First-principles data

## α-quartz silica, F_i-Al_Si, spin magnetic moments of 1 and 0 μB in charge states -1 and -2, respectively
DD-r²SCAN results
remark: it has rearranged away from the named sites; the pair isn't bound at some charges
mass-weighted displacement ΔQ between the charge states (-1/-2): 8.14 amu^½ Å
largest displacement of an atom between the charge states (-1/-2): 1.09 Å

## diamond cubic Si (space group Fd-3m), In on Si's site next to Sn on Si's site, net spin 1 μB at charge 0 and 0 μB at charge -1
HSE06 results
remark: the pair isn't bound at some charges
mass-weighted displacement ΔQ between the charge states (0/-1): 1.52 amu^½ Å
largest displacement of an atom between the charge states (0/-1): 0.08 Å

## ZB gallium arsenide, Ta_i center, spin magnetic moments of 2 and 1 μB in charge states +1 and 0, respectively
HISS results
mass-weighted displacement ΔQ between the charge states (+1/0): 3.62 amu^½ Å
largest displacement of an atom between the charge states (+1/0): 0.15 Å

## wurtzite aluminum nitride (space group P6_3mc, No. 186), V_Al-Sc_Al, spin magnetic moments of 3 and 2 μB in charge states 0 and -1, respectively
HSE06 results
remark: the spin is unsure
mass-weighted displacement ΔQ between the charge states (0/-1): 1.66 amu^½ Å
largest displacement of an atom between the charge states (0/-1): 0.17 Å

## wurtzite gallium nitride, V_Ga-Ge_Ga, spin magnetic moments of 2 and 1 μB in charge states 0 and -1, respectively
HISS results
mass-weighted displacement ΔQ between the charge states (0/-1): 1.71 amu^½ Å
largest displacement of an atom between the charge states (0/-1): 0.11 Å

## Si2N2O (space group Cmc21), Mn on Si's site, net spin 3 μB at charge 0 and 4 μB at charge -1
HISS results
mass-weighted displacement ΔQ between the charge states (0/-1): 1.49 amu^½ Å
largest displacement of an atom between the charge states (0/-1): 0.14 Å

## α-alumina, C_O center, total spin moment of 0 μB in the +6 charge state and 1 μB in the +5 charge state, with a metastable structure in the +6 charge state
DD-r²SCAN results
remark: it has rearranged away from the named sites; one charge is never the lowest (negative U); the same atoms are lower as another defect; an unsure charge correction
mass-weighted displacement ΔQ between the charge states (+6/+5): 1.97 amu^½ Å
largest displacement of an atom between the charge states (+6/+5): 0.29 Å

## beta-Si3N4 (space group P63/m), interstitial Ta, net spin 2 μB at charge +1 and 1 μB at charge 0
DD-r²SCAN results
mass-weighted displacement ΔQ between the charge states (+1/0): 1.07 amu^½ Å
largest displacement of an atom between the charge states (+1/0): 0.07 Å

## m-hafnium oxide, Lu_Hf-In_Hf, total spin moment of 1 μB in the -1 charge state and 0 μB in the -2 charge state, with a metastable structure in the -2 charge state
DD-r²SCAN results
remark: one charge is never the lowest (negative U); the pair isn't bound at some charges
mass-weighted displacement ΔQ between the charge states (-1/-2): 3.41 amu^½ Å
largest displacement of an atom between the charge states (-1/-2): 0.18 Å

## 4H-SiC (space group P63mc), Si on C's site next to interstitial O, on the quasi-cubic site of C, net spin 1 μB at charge +1 and 0 μB at charge 0
HSE06 results
remark: one charge is never the lowest (negative U)
mass-weighted displacement ΔQ between the charge states (+1/0): 2.21 amu^½ Å
largest displacement of an atom between the charge states (+1/0): 0.26 Å

## zinc-blende cadmium telluride, Au_Cd center, spin magnetic moments of 1 and 0 μB in charge states 0 and -1, respectively
HSE06 results
mass-weighted displacement ΔQ between the charge states (0/-1): 3.85 amu^½ Å
largest displacement of an atom between the charge states (0/-1): 0.09 Å

## β-gallium oxide (space group C2/m, No. 12), Zn_Ga center, at the Ga site with 4 O neighbors (average distance 1.84 Å), spin moment 2 μB in the +1 charge state and 1 μB in the 0 charge state, with the 0 charge state in a metastable structure
DD-r²SCAN results
mass-weighted displacement ΔQ between the charge states (+1/0): 2.69 amu^½ Å
largest displacement of an atom between the charge states (+1/0): 0.20 Å

## A-lanthanum oxide, Sb_La center, spin magnetic moments of 0 and 1 μB in charge states 0 and -1, respectively
r2SCAN results
remark: one charge is never the lowest (negative U)
mass-weighted displacement ΔQ between the charge states (0/-1): 6.82 amu^½ Å
largest displacement of an atom between the charge states (0/-1): 0.54 Å

## C (space group Fd-3m), Na on C's site, net spin 3 μB at charge 0 and 2 μB at charge -1
HSE06 results
remark: the spin is unsure
mass-weighted displacement ΔQ between the charge states (0/-1): 0.90 amu^½ Å
largest displacement of an atom between the charge states (0/-1): 0.16 Å

## InGaZnO4 (space group P2/m), Al on Ga's site next to interstitial F, with its cations ordered, net spin 2 μB at charge +1 and 1 μB at charge 0
HISS results
remark: the same atoms are lower as another defect
mass-weighted displacement ΔQ between the charge states (+1/0): 3.41 amu^½ Å
largest displacement of an atom between the charge states (+1/0): 0.25 Å

## monoclinic zirconia, C_O center, O site type: 4 × Zr at mean 2.21 Å, spin polarization 1 μB at q = -1 and 0 μB at q = -2
r2SCAN results
remark: one charge is never the lowest (negative U)
mass-weighted displacement ΔQ between the charge states (-1/-2): 1.84 amu^½ Å
largest displacement of an atom between the charge states (-1/-2): 0.10 Å

## rutile germanium dioxide, Co_Ge center, total spin moment of 0 μB in the -1 charge state and 1 μB in the -2 charge state, with a metastable structure in the -2 charge state
r2SCAN results
remark: a lower electronic state was found; one charge would lose its carrier to a band
mass-weighted displacement ΔQ between the charge states (-1/-2): 1.16 amu^½ Å
largest displacement of an atom between the charge states (-1/-2): 0.10 Å

## rutile (titanium dioxide), V_Ti center, spin magnetic moments of 1 and 0 μB in charge states -3 and -4, respectively
r2SCAN results
remark: one charge is never the lowest (negative U); one charge would lose its carrier to a band; depends on the cell's size
mass-weighted displacement ΔQ between the charge states (-3/-4): 2.49 amu^½ Å
largest displacement of an atom between the charge states (-3/-4): 0.20 Å

## rutile tin dioxide (space group P4_2/mnm, No. 136), Co_Sn center, total spin moment of 1 μB in the 0 charge state and 2 μB in the -1 charge state, with a metastable structure in the -1 charge state
DD-r²SCAN results
remark: a lower electronic state was found
mass-weighted displacement ΔQ between the charge states (0/-1): 1.53 amu^½ Å
largest displacement of an atom between the charge states (0/-1): 0.13 Å

## cubic gallium phosphide, Zr_Ga center, spin magnetic moments of 0 and 1 μB in charge states +1 and 0, respectively
HSE06 results
mass-weighted displacement ΔQ between the charge states (+1/0): 1.13 amu^½ Å
largest displacement of an atom between the charge states (+1/0): 0.04 Å

## tetragonal strontium titanate (space group I4/mcm, No. 140), Rh_Ti center, spin magnetic moments of 3 and 2 μB in charge states +2 and +1, respectively
HISS results
remark: depends on the cell's size; may include a distortion of the host itself
mass-weighted displacement ΔQ between the charge states (+2/+1): 1.72 amu^½ Å
largest displacement of an atom between the charge states (+2/+1): 0.09 Å

## ordered Hf0.5Zr0.5O2 (space group Pc, No. 7), C_O center, O site, CN = 1 Hf + 2 Zr, ⟨d⟩ = 2.11 Å, M = 0 μB (q = 0) and 1 μB (q = -1), metastable geometry for q = -1
r2SCAN results
remark: one charge is never the lowest (negative U)
mass-weighted displacement ΔQ between the charge states (0/-1): 5.58 amu^½ Å
largest displacement of an atom between the charge states (0/-1): 0.69 Å

## zircon (ZrSiO4), Al_Si center, spin magnetic moments of 1 and 0 μB in charge states 0 and -1, respectively
HISS results
remark: the same atoms are lower as another defect
mass-weighted displacement ΔQ between the charge states (0/-1): 2.58 amu^½ Å
largest displacement of an atom between the charge states (0/-1): 0.20 Å

## periclase (magnesium oxide), Hf_Mg center, spin magnetic moments of 0 and 1 μB in charge states +2 and +1, respectively
r2SCAN results
mass-weighted displacement ΔQ between the charge states (+2/+1): 1.12 amu^½ Å
largest displacement of an atom between the charge states (+2/+1): 0.11 Å